Simulation summary

Sc3NbO (space group Pm-3m) was studied in HSE06, where its density of states within about 0.4 eV of the Fermi level equals 0.795 states/eV per atom.
Within optB88-vdW, RhPt3 (space group I4/mmm) is found to have a density of states within about 0.4 eV of the Fermi level of 1.620 states/eV per atom.
A neutral selenium monovacancy (V_{Se}) (next to 3 Ca and 3 La) in Ca3La5Se8 (space group R-3m) (cell size N_atoms = 32) was studied in OFR2, where its density of states within about 0.4 eV of the Fermi level equals 0.523 states/eV per atom.
Within rev-vdW-DF2, platinum substituting for rhodium (Pt_{Rh}) (9-fold site) in YRh4Ga6 (space group P-6m2) (sublattice concentration 1/12) is found to have a density of states within about 0.4 eV of the Fermi level of 0.394 states/eV per atom.
Within PBEsol, a neutral silicon monovacancy (V_{Si}) in TaSiC2 (space group P-4m2) (cell size N_atoms = 32) is found to have a density of states within about 0.4 eV of the Fermi level of 0.327 states/eV per atom.
Ge substituting for Bi (9-fold site) in Sr2Bi3 (space group C2/m) (1 in 15) was studied in r2SCAN, where its density of states within about 0.4 eV of the Fermi level equals 0.377 states/eV per atom.
Within r2SCAN, zinc substituting for silver (Zn_{Ag}) in SrAg2Al3 (space group P6/mmm) (sublattice concentration 1/12) (remark: doubtful) is found to have a density of states within about 0.4 eV of the Fermi level of 0.244 states/eV per atom.
Within r2SCAN+rVV10, a neutral O interstitial in Y8As4PSe3 (space group R-3m) (32-atom cell) is found to have a density of states within about 0.4 eV of the Fermi level of 0.220 states/eV per atom.
Within r2SCAN, a neutral Rh-on-Ir antisite (site 1 of 2) in Y2Ir4RhB4 (space group Fmmm) (33-atom cell) is found to have a density of states within about 0.4 eV of the Fermi level of 0.260 states/eV per atom.
Na substituting for Si (next to 4 Hf and 4 Si) in HfSi2 (space group C2/c) (1 in 20) was studied in HSE06, where its density of states within about 0.4 eV of the Fermi level equals 0.194 states/eV per atom.
A neutral N interstitial in CrMoCN (space group P-3m1) (32-atom cell) was studied in HSE06, where its density of states within about 0.4 eV of the Fermi level equals 0.259 states/eV per atom.
Within r2SCAN, a neutral platinum antisite on the palladium site (Pt_{Pd}) in Pt4PdAu (space group P4/mmm) (cell size N_atoms = 24) is found to have a density of states within about 0.4 eV of the Fermi level of 1.245 states/eV per atom.